Simulation summary

LDA run on Ga5P2As3 in Cm, #8, neutral missing As atom (site 1 of 2), supercell size: 30 atoms (remark: doubtful) finished: net spin moment of the cell = 0.304 μB, largest spin moment on one atom = 0.042 μB
r2SCAN run on Cd4SSe3 in P3m1, #156, Bi-on-Se substitution (site 2 of 3), 1-in-12 replacement (remark: doubtful: the moment doesn't fit the electron count, so bands are partly filled on this k-mesh) finished: net spin moment of the cell = 0.782 μB, largest spin moment on one atom = 0.243 μB
HSEsol run on GaSb (gallium antimonide), neutral missing Ga atom, supercell size: 32 atoms finished: net spin moment of the cell = 3 μB, largest spin moment on one atom = 0.196 μB
PBEsol run on Co2B (cobalt boride) in I4/mcm, #140, Cl-on-B substitution, 1-in-8 replacement (remark: doubtful) finished: net spin moment of the cell = 14.28 μB
PBE run on Mg3Cd3SeTe5 in P3m1, #156, neutral missing Cd atom (site 2 of 3), supercell size: 36 atoms (remark: doubtful) finished: net spin moment of the cell = 0.357 μB, largest spin moment on one atom = 0.040 μB
PBE run on VAl3O6 in R3, Ti substituting for V, 1 in 4 finished: net spin moment of the cell = 7 μB, largest spin moment on one atom = 1.654 μB
PBEsol run on LiGe2N3 in Cmc21, #36, neutral missing Ge atom, supercell size: 36 atoms finished: net spin moment of the cell = 4 μB, largest spin moment on one atom = 1.001 μB
PBE run on CuPt-ordered InGaSb2 in R3m, neutral Sb-on-In antisite, 28-atom cell (remark: doubtful) finished: net spin moment of the cell = 0.248 μB, largest spin moment on one atom = 0.033 μB
PBE run on Al5GaN4P2 in P31m, #157, Pb-on-Al substitution (3-fold site), with 6.67% lead (remark: doubtful: the moment doesn't fit the electron count, so bands are partly filled on this k-mesh) finished: net spin moment of the cell = 0.785 μB, largest spin moment on one atom = 0.102 μB
PBE run on LaYNb2O8 (lanthanum yttrium niobium oxide) in C2, #5, N-on-O substitution (site 4 of 4), 1-in-16 replacement finished: net spin moment of the cell = 1 μB
PBE0 run on K5Te3 (potassium telluride) in P-1, #2, As-on-Te substitution (10-fold site), 1-in-12 replacement (remark: doubtful) finished: net spin moment of the cell = 3 μB, largest spin moment on one atom = 0.705 μB
r2SCAN+D3(BJ) run on AlAs (aluminum arsenide), S-on-As substitution, 1-in-16 replacement (remark: doubtful) finished: net spin moment of the cell = 0.001 μB, largest spin moment on one atom = 0.000 μB
PBEsol run on MgZnO2 (magnesium zinc oxide) in C2, #5, neutral missing Mg atom (site 2 of 3), supercell size: 36 atoms finished: net spin moment of the cell = 2 μB, largest spin moment on one atom = 0.359 μB
PBE run on scheelite-type SrMoO4 in I41/a, #88, neutral missing Sr atom, supercell size: 24 atoms finished: net spin moment of the cell = 2 μB, largest spin moment on one atom = 0.354 μB
r2SCAN run on quartz (SiO2) in P3121, #152, B-on-Si substitution, with 16.7% boron finished: net spin moment of the cell = 1 μB, largest spin moment on one atom = 0.211 μB
r2SCANh run on MoWS2Te2 in P3m1, #156, neutral missing Te atom (next to 3 Mo), supercell size: 24 atoms (remark: doubtful) finished: net spin moment of the cell = 0.500 μB, largest spin moment on one atom = 0.213 μB
PBE run on Ga4Al3As7 in Cm, neutral Ga vacancy (site 4 of 4), 42-atom cell (remark: doubtful) finished: net spin moment of the cell = 0.992 μB
PBE run on InGaAlP3 in Imm2, neutral In vacancy, 30-atom cell finished: net spin moment of the cell = 1.069 μB, largest spin moment on one atom = 0.098 μB
TPSS run on tetragonal WO3 in P4/nmm, #129, Nb-on-W substitution, with 25% niobium (remark: doubtful) finished: net spin moment of the cell = 0.138 μB, largest spin moment on one atom = 0.018 μB
revPBE run on CdHfAs2O8 in I-4m2, Ge substituting for As (site 1 of 2), 1 in 6 finished: net spin moment of the cell = 0.999 μB, largest spin moment on one atom = 0.100 μB
r2SCAN run on Ta2O5 (tantalum oxide) in C2/m, #12, Sn-on-Ta substitution, with 25% tin finished: net spin moment of the cell = 1 μB, largest spin moment on one atom = 0.464 μB
LDA run on InGa2P3 (indium gallium phosphide) in I-4m2, #119, neutral H at an interstitial site, supercell size: 30 atoms (remark: doubtful: the moment doesn't fit the electron count, so bands are partly filled on this k-mesh) finished: net spin moment of the cell = 0.517 μB, largest spin moment on one atom = 0.150 μB
PBE run on Zn3Si2GeN6 in P31m, #157, Ga-on-Si substitution, 1-in-6 replacement (remark: doubtful) finished: net spin moment of the cell = 0.006 μB, largest spin moment on one atom = 0.001 μB
PBE run on PbFCl in P63/mmc, O substituting for F, 25% O (remark: doubtful) finished: net spin moment of the cell = 0.406 μB, largest spin moment on one atom = 0.182 μB
mBJ run on Mg5Se2Te3 in C2/m, #12, neutral missing Mg atom (site 3 of 3), supercell size: 40 atoms (remark: doubtful: the moment doesn't fit the electron count, so bands are partly filled on this k-mesh) finished: net spin moment of the cell = 1.087 μB, largest spin moment on one atom = 0.124 μB
LDA run on Hf3GeO8 in P-43m, #215, neutral F at an interstitial site, supercell size: 24 atoms (remark: doubtful: the moment doesn't fit the electron count, so bands are partly filled on this k-mesh) finished: net spin moment of the cell = 0.824 μB, largest spin moment on one atom = 0.057 μB
WC run on Hf3N2O3 in Cmcm, #63, C-on-N substitution, with 25% carbon (remark: doubtful) finished: net spin moment of the cell = 1 μB, largest spin moment on one atom = 0.655 μB
PBEsol run on lithium niobate-type ZnGeO3, neutral missing Zn atom, supercell size: 40 atoms (remark: doubtful: the moment doesn't fit the electron count, so bands are partly filled on this k-mesh) finished: net spin moment of the cell = 1.767 μB, largest spin moment on one atom = 0.139 μB
LDA run on CuCrS2 (copper chromium sulfide) in R3m, #160, neutral S-on-Cu antisite defect, +3% biaxial strain in the (0001) plane, 28-atom supercell finished: net spin moment of the cell = 20 μB, largest spin moment on one atom = 2.805 μB
LDA run on InGa3Sb3As in Amm2, #38, neutral missing Sb atom (next to 2 Ga and 2 In), supercell size: 32 atoms (remark: doubtful) finished: net spin moment of the cell = 0.000 μB, largest spin moment on one atom = 0.000 μB
r2SCAN+rVV10 run on WMoSTe3 in P3m1, neutral Mo vacancy, 24-atom cell (remark: doubtful) finished: net spin moment of the cell = 0.375 μB, largest spin moment on one atom = 0.067 μB
vdW-DF2 run on MgZnTe2 (magnesium zinc telluride) in R3m, #160, Ag-on-Zn substitution (site 1 of 2), 1-in-8 replacement (remark: doubtful) finished: net spin moment of the cell = 0.486 μB, largest spin moment on one atom = 0.094 μB